First-principles data

When ponomarevite (K4Cu4OCl10) is calculated with r2SCAN shifted to the HSE06 gap, the 589 nm refractive index for polarization 29° off the c-axis is 1.78, the RI at 589 nm (along b) is 1.79 and the principal refractive index at 589 nm (15° from a) is 1.81.
When BaCuP (space group I4_1md) is calculated with r2SCAN shifted to the HSE06 gap, the n⊥c (λ = 589 nm) is 3.98 and the c-axis refractive index at 589 nm is 5.12.
We ran r2SCAN+rVV10 shifted to the HSE06 gap on Hg3SiO2F6 (space group P-3m1) and found that its n⊥c (λ = 589 nm) is 1.80 and its c-axis refractive index at 589 nm is 1.63.
When YNbO4 (space group C2/m) is calculated with r2SCAN shifted to the HSE06 gap, the principal refractive index at 589 nm (33° from a) is 1.95, the 589 nm refractive index for polarization 49° off the c-axis is 2.02 and the RI at 589 nm (along b) is 2.04.
When K2MgGeTe4 (space group I-42m) is calculated with r2SCAN+rVV10 shifted to the HSE06 gap, the n⊥c (λ = 589 nm) is 2.83 and the c-axis refractive index at 589 nm is 3.15.
We ran r2SCAN+rVV10 shifted to the HSE06 gap on Tl2TbDySe4 (space group P2/m) and found that its RI at 589 nm (along b) is 2.94, its index of refraction for a-polarized light (589 nm) is 2.94 and its index of refraction at 589 nm for light polarized perpendicular to the ab-plane is 3.06.
When Tb(HSeO3)(SeO3)·2H2O (space group P2_12_12_1) is calculated with r2SCAN+rVV10 shifted to the HSE06 gap, the index of refraction for a-polarized light (589 nm) is 1.78, the RI at 589 nm (along b) is 1.76 and the c-axis refractive index at 589 nm is 1.74.
We ran r2SCAN shifted to the HSE06 gap on InMo2O7F (space group P2/c) and found that its principal refractive index at 589 nm (9° from a) is 2.14, its RI at 589 nm (along b) is 2.15 and its n(589 nm) nearly ⊥ ab is 2.18.
When LuVO3 perovskite is calculated with r2SCAN+U shifted to the HSE06 gap, the index of refraction for a-polarized light (589 nm) is 2.32, the RI at 589 nm (along b) is 2.22 and the c-axis refractive index at 589 nm is 2.37.
When CaPb4S5 (space group Immm) is calculated with r2SCAN+rVV10 shifted to the HSE06 gap, the index of refraction for a-polarized light (589 nm) is 3.87, the RI at 589 nm (along b) is 4.19 and the c-axis refractive index at 589 nm is 3.87.
When MnHfTiO6 (space group P4_2nm) is calculated with r2SCAN+U shifted to the HSE06 gap, the n⊥c (λ = 589 nm) is 2.48 and the c-axis refractive index at 589 nm is 2.61.
We ran r2SCAN+U shifted to the HSE06 gap on Rb3Ce(PO4)2 (space group P-3m1) and found that its n⊥c (λ = 589 nm) is 1.60 and its c-axis refractive index at 589 nm is 1.59.
When Sr6Co5O15 (space group C2) is calculated with r2SCAN+U shifted to the HSE06 gap, the 589 nm refractive index for polarization 39° off the c-axis is 2.28, the RI at 589 nm (along b) is 2.29 and the principal refractive index at 589 nm (36° from a) is 2.66.
We ran r2SCAN+U shifted to the HSE06 gap on CrPaGe2O8 (space group I-4m2) and found that its n⊥c (λ = 589 nm) is 2.14 and its c-axis refractive index at 589 nm is 2.11.
When NaVO(AsO4) (space group P21/c) is calculated with r2SCAN+U shifted to the HSE06 gap, the principal refractive index at 589 nm (axis close to the bc-plane normal) is 1.84, the RI at 589 nm (along b) is 1.88 and the 589 nm refractive index for polarization 4° off the c-axis is 2.09.
When KPaGeO5 (space group C2/c) is calculated with r2SCAN shifted to the HSE06 gap+SOC, the principal refractive index at 589 nm (14° from a) is 1.77, the RI at 589 nm (along b) is 1.80 and the 589 nm refractive index for polarization 11° off the c-axis is 1.83.